Relaxed structures from a DFT study of Bi on Ge's site next to S on Ge's site in Ge (Fd-3m)

They can include metastable forms and reference structures, such as a clean host or a free molecule. Learned potentials proposed many of the starting structures, and made any amorphous part.

A periodic cell (BiGe214S, charge -1), relaxed in HSE06:
216
Lattice="-16.9712 0.0001 0 -0.0001 16.9732 0 0 0 -16.9735" pbc="T T T"
Bi -1.749 9.456 -16.638
Ge -16.256 0.712 -16.267
Ge -10.57 0.737 -16.264
Ge -4.957 0.717 -16.265
Ge -13.413 3.521 -16.268
Ge -2.113 3.533 -16.275
Ge -7.766 3.554 -16.268
Ge -16.21 6.325 -16.271
Ge -10.609 6.363 -16.27
Ge -4.938 6.366 -16.26
Ge -13.459 9.144 -16.322
Ge -7.777 9.193 -16.267
Ge -10.612 12.013 -16.271
Ge -13.346 14.933 -16.251
Ge -7.787 14.854 -16.267
Ge -2.128 14.895 -16.26
Ge -4.97 12.011 -16.213
Ge -16.205 12.265 -16.19
Ge -6.369 2.129 -14.851
Ge -0.704 2.121 -14.851
Ge -3.532 4.938 -14.855
Ge -9.192 4.957 -14.853
Ge -0.667 7.719 -14.858
Ge -12.036 7.78 -14.864
Ge -14.901 10.562 -14.922
Ge -9.195 10.606 -14.851
Ge -12.013 13.437 -14.851
Ge -9.195 16.265 -14.85
Ge -12.009 2.116 -14.848
Ge -14.83 4.916 -14.847
Ge -6.359 7.784 -14.849
Ge -3.545 10.572 -14.843
Ge -6.385 13.446 -14.841
Ge -0.778 13.493 -14.781
Ge -14.839 16.276 -14.848
Ge -3.549 16.286 -14.839
Ge -13.476 12.006 -13.49
Ge -13.432 0.713 -13.428
Ge -7.78 0.707 -13.438
Ge -2.123 0.717 -13.431
Ge -16.259 3.528 -13.431
Ge -10.604 3.54 -13.437
Ge -4.952 3.537 -13.435
Ge -13.436 6.359 -13.441
Ge -7.777 6.37 -13.44
Ge -2.128 6.366 -13.449
Ge -16.276 9.17 -13.441
Ge -10.616 9.188 -13.446
Ge -4.969 9.206 -13.418
Ge -7.789 12.022 -13.427
Ge -2.174 12.011 -13.417
Ge -10.605 14.846 -13.429
Ge -16.261 14.871 -13.418
Ge -4.956 14.853 -13.432
Ge -14.846 2.121 -12.011
Ge -9.192 2.123 -12.023
Ge -3.537 2.129 -12.018
Ge -12.018 4.954 -12.023
Ge -6.364 4.955 -12.023
Ge -0.705 4.963 -12.035
Ge -14.842 7.783 -12.024
Ge -9.195 7.783 -12.024
Ge -3.539 7.784 -12.028
Ge -12.04 10.612 -12.048
Ge -6.384 10.607 -12.004
Ge -0.714 10.607 -12.034
Ge -14.854 13.423 -12.033
Ge -9.198 13.436 -12.011
Ge -3.547 13.446 -12.002
Ge -12.022 16.262 -12.02
Ge -6.367 16.269 -12.02
Ge -0.71 16.277 -12.012
Ge -16.258 0.699 -10.605
Ge -10.607 0.707 -10.609
Ge -4.95 0.707 -10.607
Ge -13.432 3.542 -10.606
Ge -7.777 3.537 -10.61
Ge -2.12 3.554 -10.621
Ge -16.263 6.373 -10.613
Ge -10.604 6.367 -10.609
Ge -4.948 6.37 -10.61
Ge -13.433 9.199 -10.609
Ge -7.796 9.196 -10.591
Ge -2.121 9.193 -10.61
Ge -16.268 12.014 -10.612
Ge -10.622 12.018 -10.611
Ge -4.961 12.022 -10.598
Ge -13.434 14.837 -10.615
Ge -7.782 14.852 -10.605
Ge -2.121 14.854 -10.6
Ge -12.021 2.12 -9.195
Ge -6.364 2.122 -9.194
Ge -0.704 2.132 -9.228
Ge -14.846 4.96 -9.199
Ge -9.191 4.951 -9.196
Ge -3.535 4.957 -9.194
Ge -12.016 7.785 -9.197
Ge -6.363 7.783 -9.192
Ge -0.706 7.782 -9.191
Ge -14.852 10.606 -9.189
Ge -9.211 10.606 -9.176
Ge -3.536 10.606 -9.192
Ge -12.03 13.427 -9.187
Ge -6.376 13.436 -9.189
Ge -0.707 13.431 -9.192
Ge -14.848 16.247 -9.195
Ge -9.195 16.265 -9.191
Ge -3.538 16.265 -9.192
Ge -13.43 0.693 -7.787
Ge -7.778 0.707 -7.78
Ge -2.124 0.737 -7.817
Ge -16.258 3.522 -7.81
Ge -10.606 3.536 -7.781
Ge -4.95 3.54 -7.783
Ge -13.432 6.376 -7.782
Ge -7.778 6.367 -7.783
Ge -2.118 6.363 -7.777
Ge -16.263 9.191 -7.769
Ge -10.628 9.199 -7.758
Ge -4.941 9.188 -7.771
Ge -13.444 12.019 -7.763
Ge -7.777 12.018 -7.765
Ge -2.117 12.013 -7.775
Ge -16.261 14.838 -7.772
Ge -10.606 14.843 -7.78
Ge -4.958 14.846 -7.781
Ge -14.838 2.125 -6.387
Ge -9.192 2.12 -6.366
Ge -3.539 2.116 -6.377
Ge -0.7 4.917 -6.398
Ge -12.015 4.958 -6.371
Ge -6.364 4.954 -6.368
Ge -14.843 7.778 -6.355
Ge -9.19 7.784 -6.37
Ge -3.523 7.78 -6.35
Ge -9.2 13.427 -6.357
Ge -3.536 13.436 -6.373
Ge -12.021 16.253 -6.365
Ge -6.367 16.262 -6.365
Ge -0.695 16.319 -6.419
Ge -12.057 10.593 -6.33
Ge -6.34 10.612 -6.346
Ge -0.705 10.605 -6.349
Ge -14.865 13.416 -6.335
Ge -16.253 0.725 -4.969
Ge -10.599 0.693 -4.956
Ge -4.959 0.713 -4.954
Ge -13.421 3.528 -4.965
Ge -7.781 3.542 -4.954
Ge -2.12 3.521 -4.973
Ge -16.255 6.315 -4.996
Ge -10.604 6.376 -4.954
Ge -4.946 6.359 -4.951
Ge -7.778 9.198 -4.953
Ge -7.772 14.837 -4.952
Ge -2.137 14.933 -5.04
Ge -2.066 9.143 -4.927
Ge -13.498 9.216 -4.889
Ge -16.27 11.997 -4.901
Ge -10.623 12.019 -4.942
Ge -4.898 12.006 -4.911
Ge -13.442 14.849 -4.945
Ge -14.833 4.935 -3.553
Ge -3.541 4.916 -3.556
Ge -0.715 13.562 -3.639
Ge -12 2.125 -3.548
Ge -6.376 2.121 -3.54
Ge -0.702 2.123 -3.546
Ge -9.188 4.96 -3.54
Ge -0.631 7.711 -3.544
Ge -12.031 7.778 -3.543
Ge -6.363 7.783 -3.544
Ge -9.198 10.606 -3.534
Ge -3.466 10.562 -3.485
Ge -12.051 13.416 -3.521
Ge -6.354 13.423 -3.532
Ge -9.192 16.247 -3.538
Ge -14.841 16.296 -3.545
Ge -3.54 16.276 -3.547
Ge -14.988 10.509 -3.398
Ge -2.117 6.324 -2.176
Ge -2.197 12.264 -2.181
Ge -13.417 0.725 -2.132
Ge -7.782 0.699 -2.128
Ge -2.121 0.712 -2.13
Ge -16.257 3.535 -2.129
Ge -10.576 3.522 -2.128
Ge -4.957 3.528 -2.126
Ge -13.391 6.315 -2.131
Ge -7.774 6.372 -2.122
Ge -10.618 9.191 -2.123
Ge -4.946 9.17 -2.11
Ge -13.485 11.997 -2.116
Ge -7.775 12.014 -2.118
Ge -10.614 14.838 -2.125
Ge -16.249 14.879 -2.137
Ge -4.97 14.871 -2.124
Ge -16.485 9.142 -1.902
S -0.183 11.85 -1.231
Ge -14.842 7.712 -0.784
Ge -14.84 2.123 -0.713
Ge -9.159 2.132 -0.71
Ge -3.536 2.121 -0.71
Ge -11.988 4.917 -0.714
Ge -6.352 4.963 -0.71
Ge -0.701 4.95 -0.713
Ge -3.53 7.719 -0.747
Ge -9.196 7.782 -0.709
Ge -12.038 10.606 -0.709
Ge -6.353 10.607 -0.701
Ge -9.194 13.431 -0.707
Ge -14.747 13.562 -0.7
Ge -11.967 16.319 -0.719
Ge -6.375 16.277 -0.704
Ge -0.698 16.279 -0.717
Ge -3.606 13.493 -0.637

A periodic cell (BiGe214S, net moment 1 μB), relaxed in HSE06:
216
Lattice="-16.9712 0.0001 0 -0.0001 16.9732 0 0 0 -16.9735" pbc="T T T"
Ge -16.267 0.705 -16.268
Ge -10.613 0.705 -16.262
Ge -4.945 0.706 -16.267
Ge -13.437 3.533 -16.261
Ge -7.783 3.519 -16.262
Ge -2.12 3.539 -16.264
Ge -16.268 6.377 -16.264
Ge -10.589 6.351 -16.258
Ge -4.967 6.351 -16.263
Ge -13.4 9.179 -16.251
Ge -7.778 9.192 -16.264
Ge -2.188 9.2 -16.272
Ge -10.598 12.024 -16.26
Ge -4.986 12.043 -16.251
Ge -13.431 14.851 -16.263
Ge -7.784 14.859 -16.263
Ge -2.144 14.857 -16.278
Ge -16.059 12.039 -16.204
Ge -0.706 2.122 -14.851
Ge -14.853 4.956 -14.853
Ge -0.741 7.794 -14.866
Ge -0.734 13.381 -14.91
Ge -14.856 16.259 -14.856
Ge -12.028 2.116 -14.847
Ge -6.358 2.118 -14.85
Ge -9.184 4.938 -14.842
Ge -3.533 4.955 -14.85
Ge -11.993 7.767 -14.839
Ge -6.367 7.775 -14.848
Ge -14.739 10.595 -14.761
Ge -9.188 10.606 -14.845
Ge -3.577 10.614 -14.846
Ge -12.013 13.436 -14.844
Ge -6.39 13.443 -14.833
Ge -9.194 16.272 -14.848
Ge -3.532 16.271 -14.842
Ge -16.27 14.808 -13.477
Ge -13.44 0.698 -13.435
Ge -7.775 0.708 -13.436
Ge -2.116 0.708 -13.433
Ge -16.262 3.537 -13.437
Ge -10.611 3.531 -13.434
Ge -4.944 3.535 -13.439
Ge -13.432 6.364 -13.437
Ge -7.774 6.358 -13.43
Ge -2.113 6.362 -13.434
Ge -16.268 9.191 -13.449
Ge -10.589 9.186 -13.423
Ge -4.967 9.191 -13.423
Ge -13.365 12.028 -13.367
Ge -7.788 12.021 -13.42
Ge -2.132 12.001 -13.442
Ge -10.603 14.857 -13.435
Ge -4.952 14.852 -13.437
Ge -14.851 2.12 -12.024
Ge -9.191 2.121 -12.022
Ge -3.531 2.122 -12.021
Ge -12.024 4.948 -12.02
Ge -6.355 4.947 -12.019
Ge -0.707 4.946 -12.019
Ge -14.853 7.78 -12.028
Ge -9.184 7.77 -12.01
Ge -3.533 7.777 -12.027
Ge -11.977 10.595 -11.979
Ge -6.378 10.604 -12.006
Ge -0.702 10.603 -12.025
Ge -14.847 13.433 -12.021
Ge -9.198 13.439 -12.015
Ge -3.534 13.434 -12.031
Ge -0.702 16.243 -12.042
Ge -12.022 16.264 -12.021
Ge -6.362 16.267 -12.021
Ge -16.266 0.7 -10.619
Ge -10.606 0.707 -10.609
Ge -4.949 0.71 -10.61
Ge -13.438 3.534 -10.606
Ge -7.777 3.536 -10.609
Ge -2.118 3.535 -10.607
Ge -16.262 6.365 -10.609
Ge -10.611 6.361 -10.603
Ge -4.944 6.366 -10.607
Ge -13.437 9.189 -10.605
Ge -7.783 9.19 -10.591
Ge -2.12 9.191 -10.611
Ge -16.264 12.021 -10.609
Ge -10.587 12.024 -10.582
Ge -4.948 12.021 -10.612
Ge -2.122 14.848 -10.614
Ge -13.44 14.855 -10.607
Ge -7.778 14.853 -10.61
Ge -12.02 2.123 -9.195
Ge -6.363 2.122 -9.195
Ge -0.705 2.124 -9.197
Ge -9.191 4.95 -9.193
Ge -3.531 4.949 -9.194
Ge -14.851 4.952 -9.192
Ge -12.028 7.775 -9.189
Ge -6.358 7.777 -9.19
Ge -0.706 7.779 -9.194
Ge -14.85 10.607 -9.193
Ge -9.19 10.604 -9.176
Ge -3.533 10.608 -9.197
Ge -12.023 13.437 -9.196
Ge -6.362 13.437 -9.201
Ge -0.707 13.438 -9.197
Ge -14.85 16.271 -9.196
Ge -9.192 16.267 -9.195
Ge -3.533 16.27 -9.201
Ge -13.435 0.71 -7.782
Ge -7.779 0.709 -7.781
Ge -2.121 0.715 -7.787
Ge -16.266 3.547 -7.772
Ge -10.606 3.537 -7.78
Ge -4.949 3.538 -7.782
Ge -13.44 6.362 -7.771
Ge -7.775 6.364 -7.78
Ge -2.116 6.361 -7.78
Ge -16.267 9.196 -7.777
Ge -10.613 9.19 -7.777
Ge -4.945 9.194 -7.778
Ge -13.432 12.021 -7.783
Ge -7.776 12.024 -7.785
Ge -2.121 12.024 -7.783
Ge -16.265 14.858 -7.785
Ge -10.61 14.854 -7.784
Ge -4.952 14.857 -7.79
Ge -14.85 2.124 -6.37
Ge -9.192 2.123 -6.366
Ge -3.533 2.129 -6.369
Ge -12.022 4.948 -6.363
Ge -6.362 4.949 -6.366
Ge -14.856 7.784 -6.358
Ge -9.194 7.776 -6.371
Ge -3.532 7.769 -6.37
Ge -12.019 10.609 -6.364
Ge -6.375 10.607 -6.377
Ge -0.71 10.612 -6.363
Ge -14.84 13.445 -6.38
Ge -9.191 13.44 -6.376
Ge -3.541 13.443 -6.378
Ge -12.02 16.27 -6.369
Ge -6.363 16.27 -6.369
Ge -0.709 16.277 -6.376
Ge -0.702 4.97 -6.342
Ge -16.265 0.713 -4.956
Ge -10.61 0.712 -4.953
Ge -4.952 0.717 -4.956
Ge -13.44 3.535 -4.954
Ge -7.778 3.538 -4.952
Ge -10.603 6.363 -4.956
Ge -4.952 6.365 -4.951
Ge -13.431 9.191 -4.95
Ge -7.784 9.191 -4.958
Ge -2.144 9.205 -4.956
Ge -10.597 12.024 -4.959
Ge -4.985 12.045 -4.98
Ge -16.272 12.056 -4.97
Ge -13.433 14.856 -4.955
Ge -7.788 14.861 -4.96
Ge -2.138 14.875 -4.974
Ge -2.122 3.542 -4.947
Ge -16.27 6.405 -4.907
Ge -3.623 10.592 -3.597
Ge -14.817 10.67 -3.566
Ge -11.997 13.452 -3.551
Ge -0.717 13.479 -3.578
Ge -12.023 2.123 -3.536
Ge -6.362 2.129 -3.536
Ge -0.707 2.124 -3.537
Ge -14.847 4.949 -3.532
Ge -9.198 4.943 -3.537
Ge -3.534 4.959 -3.533
Ge -12.013 7.772 -3.535
Ge -6.39 7.761 -3.542
Ge -0.734 7.838 -3.48
Ge -9.192 10.607 -3.539
Ge -6.385 13.445 -3.543
Ge -14.84 16.281 -3.544
Ge -9.191 16.277 -3.539
Ge -3.541 16.279 -3.542
Ge -16.272 14.871 -2.154
Ge -13.431 0.711 -2.119
Ge -7.776 0.713 -2.123
Ge -2.121 0.71 -2.123
Ge -16.264 3.537 -2.12
Ge -10.587 3.51 -2.123
Ge -4.948 3.54 -2.12
Ge -13.365 6.295 -2.127
Ge -7.788 6.348 -2.12
Ge -2.132 6.369 -2.1
Ge -16.059 9.132 -2.138
Ge -10.598 9.188 -2.123
Ge -4.986 9.179 -2.142
Ge -13.385 12.031 -2.13
Ge -7.783 12.022 -2.121
Ge -10.597 14.86 -2.123
Ge -4.985 14.881 -2.144
Bi -1.932 11.763 -1.862
Ge -14.817 13.467 -0.769
Ge -14.85 2.121 -0.706
Ge -9.19 2.104 -0.703
Ge -3.533 2.125 -0.707
Ge -11.977 4.907 -0.694
Ge -6.378 4.934 -0.702
Ge -0.702 4.953 -0.702
Ge -14.739 7.689 -0.694
Ge -9.188 7.772 -0.704
Ge -3.577 7.774 -0.713
Ge -12.002 10.6 -0.699
Ge -6.368 10.609 -0.708
Ge -9.192 13.44 -0.706
Ge -3.623 13.498 -0.691
Ge -12.019 16.265 -0.708
Ge -6.375 16.278 -0.705
Ge -0.71 16.264 -0.71
S -16.814 10.055 -0.153

A periodic cell (BiGe214S, charge +1), relaxed in HSE06:
216
Lattice="-16.9712 0.0001 0 -0.0001 16.9732 0 0 0 -16.9735" pbc="T T T"
Ge -16.265 0.707 -16.269
Ge -10.61 0.698 -16.266
Ge -4.951 0.71 -16.269
Ge -13.425 3.523 -16.261
Ge -7.767 3.541 -16.266
Ge -2.12 3.531 -16.263
Ge -16.248 6.337 -16.253
Ge -10.591 6.357 -16.261
Ge -4.924 6.39 -16.263
Ge -13.404 9.181 -16.253
Ge -7.776 9.197 -16.269
Ge -10.599 12.024 -16.263
Ge -4.97 12.055 -16.28
Ge -13.459 14.828 -16.263
Ge -7.779 14.855 -16.269
Ge -2.151 14.874 -16.28
Ge -2.111 9.091 -16.164
Ge -16.159 12.015 -16.163
Ge -6.362 2.121 -14.852
Ge -3.529 4.949 -14.85
Ge -6.36 7.784 -14.857
Ge -3.52 10.66 -14.875
Ge -12.017 13.433 -14.85
Ge -0.757 13.423 -14.875
Ge -14.852 16.264 -14.857
Ge -9.19 16.267 -14.852
Ge -12.015 2.112 -14.847
Ge -0.703 2.119 -14.849
Ge -14.834 4.93 -14.838
Ge -9.18 4.947 -14.847
Ge -0.676 7.697 -14.769
Ge -11.999 7.766 -14.838
Ge -14.765 10.579 -14.769
Ge -9.187 10.607 -14.849
Ge -6.376 13.443 -14.841
Ge -3.539 16.28 -14.841
Ge -4.924 9.191 -13.463
Ge -16.259 14.828 -13.463
Ge -13.431 0.698 -13.435
Ge -7.778 0.709 -13.439
Ge -2.118 0.711 -13.432
Ge -16.257 3.523 -13.43
Ge -10.601 3.533 -13.436
Ge -4.949 3.536 -13.441
Ge -2.123 6.314 -13.386
Ge -13.426 6.358 -13.431
Ge -7.766 6.363 -13.435
Ge -16.248 9.18 -13.409
Ge -10.591 9.189 -13.43
Ge -13.382 12.027 -13.386
Ge -7.78 12.022 -13.432
Ge -2.118 12.021 -13.411
Ge -10.604 14.853 -13.441
Ge -4.952 14.856 -13.438
Ge -14.842 2.112 -12.019
Ge -9.189 2.121 -12.022
Ge -3.532 2.126 -12.023
Ge -12.014 4.945 -12.018
Ge -6.357 4.949 -12.021
Ge -0.691 4.92 -11.992
Ge -14.834 7.766 -12.003
Ge -9.181 7.774 -12.019
Ge -3.529 7.778 -12.021
Ge -11.988 10.595 -11.992
Ge -6.347 10.609 -12.036
Ge -0.697 10.6 -12.009
Ge -14.846 13.433 -12.021
Ge -9.194 13.436 -12.023
Ge -3.541 13.445 -12.018
Ge -12.017 16.261 -12.021
Ge -6.365 16.269 -12.024
Ge -0.705 16.251 -12.036
Ge -16.261 0.698 -10.613
Ge -10.605 0.708 -10.609
Ge -4.951 0.713 -10.615
Ge -13.432 3.533 -10.605
Ge -7.776 3.537 -10.609
Ge -2.121 3.524 -10.596
Ge -16.257 6.357 -10.595
Ge -10.601 6.364 -10.605
Ge -4.949 6.369 -10.608
Ge -13.425 9.189 -10.595
Ge -7.767 9.194 -10.613
Ge -2.12 9.19 -10.603
Ge -16.258 12.024 -10.603
Ge -10.592 12.025 -10.596
Ge -4.949 12.023 -10.609
Ge -13.437 14.853 -10.608
Ge -7.782 14.856 -10.615
Ge -2.12 14.853 -10.609
Ge -12.018 2.121 -9.193
Ge -6.363 2.124 -9.196
Ge -0.702 2.12 -9.193
Ge -14.842 4.947 -9.184
Ge -9.189 4.95 -9.193
Ge -3.532 4.951 -9.198
Ge -12.015 7.774 -9.184
Ge -6.362 7.78 -9.194
Ge -0.704 7.777 -9.191
Ge -14.845 10.607 -9.191
Ge -9.189 10.605 -9.193
Ge -3.536 10.609 -9.196
Ge -12.019 13.436 -9.198
Ge -6.371 13.44 -9.204
Ge -0.706 13.44 -9.195
Ge -14.848 16.267 -9.194
Ge -9.193 16.268 -9.196
Ge -3.536 16.275 -9.204
Ge -13.435 0.709 -7.781
Ge -7.78 0.712 -7.784
Ge -2.124 0.718 -7.791
Ge -16.261 3.541 -7.771
Ge -10.605 3.537 -7.78
Ge -4.951 3.543 -7.786
Ge -13.431 6.363 -7.77
Ge -7.778 6.367 -7.781
Ge -2.118 6.36 -7.783
Ge -16.265 9.197 -7.779
Ge -10.61 9.194 -7.77
Ge -4.951 9.196 -7.783
Ge -13.428 12.022 -7.783
Ge -7.787 12.027 -7.791
Ge -2.123 12.026 -7.786
Ge -16.264 14.856 -7.783
Ge -10.611 14.856 -7.786
Ge -4.959 14.863 -7.799
Ge -14.847 2.122 -6.366
Ge -9.193 2.124 -6.367
Ge -3.536 2.132 -6.374
Ge -12.017 4.949 -6.36
Ge -6.365 4.952 -6.368
Ge -0.705 4.963 -6.351
Ge -14.852 7.785 -6.363
Ge -9.19 7.78 -6.366
Ge -3.539 7.768 -6.38
Ge -12.032 10.609 -6.351
Ge -6.382 10.611 -6.385
Ge -0.71 10.613 -6.369
Ge -14.836 13.443 -6.379
Ge -9.2 13.44 -6.374
Ge -3.547 13.45 -6.392
Ge -12.02 16.27 -6.369
Ge -6.368 16.272 -6.371
Ge -0.707 16.286 -6.385
Ge -16.264 0.71 -4.954
Ge -10.611 0.713 -4.954
Ge -4.959 0.726 -4.962
Ge -13.436 3.536 -4.952
Ge -7.782 3.543 -4.954
Ge -2.12 3.536 -4.952
Ge -10.604 6.369 -4.952
Ge -4.952 6.366 -4.955
Ge -7.779 9.196 -4.954
Ge -2.151 9.208 -4.973
Ge -10.605 12.024 -4.952
Ge -16.276 12.055 -4.973
Ge -4.994 12.058 -4.997
Ge -13.434 14.856 -4.955
Ge -7.795 14.863 -4.962
Ge -2.154 14.898 -4.997
Ge -16.259 6.39 -4.927
Ge -13.458 9.191 -4.927
Ge -3.62 10.612 -3.623
Ge -0.709 13.524 -3.623
Ge -12.019 2.126 -3.535
Ge -6.371 2.131 -3.539
Ge -0.705 2.123 -3.539
Ge -14.846 4.949 -3.532
Ge -3.541 4.945 -3.544
Ge -9.194 4.951 -3.535
Ge -12.017 7.778 -3.532
Ge -6.376 7.768 -3.542
Ge -0.757 7.803 -3.522
Ge -9.192 10.609 -3.539
Ge -14.871 10.66 -3.522
Ge -12.014 13.445 -3.544
Ge -6.389 13.45 -3.549
Ge -14.836 16.281 -3.542
Ge -9.2 16.275 -3.539
Ge -3.547 16.293 -3.549
Ge -4.97 9.208 -2.154
Ge -16.276 14.874 -2.154
Ge -4.994 14.898 -2.157
Ge -13.428 0.711 -2.12
Ge -7.787 0.718 -2.126
Ge -2.123 0.713 -2.125
Ge -16.258 3.531 -2.123
Ge -10.592 3.524 -2.124
Ge -4.949 3.536 -2.122
Ge -13.382 6.314 -2.126
Ge -2.118 6.338 -2.12
Ge -7.779 6.36 -2.12
Ge -16.159 9.091 -2.114
Ge -10.599 9.19 -2.123
Ge -13.407 12.021 -2.12
Ge -7.782 12.026 -2.125
Ge -10.605 14.853 -2.122
Bi -1.928 11.831 -1.93
Ge -3.52 7.803 -0.759
Ge -14.871 13.423 -0.759
Ge -14.845 2.119 -0.706
Ge -9.189 2.121 -0.704
Ge -3.536 2.123 -0.708
Ge -11.988 4.92 -0.694
Ge -0.697 4.937 -0.699
Ge -6.347 4.963 -0.707
Ge -14.765 7.697 -0.678
Ge -9.187 7.777 -0.706
Ge -12.005 10.601 -0.699
Ge -6.366 10.613 -0.712
Ge -9.192 13.44 -0.708
Ge -3.62 13.524 -0.711
Ge -12.032 16.252 -0.707
Ge -6.382 16.286 -0.71
Ge -0.71 16.27 -0.712
S -0.062 9.965 -0.064
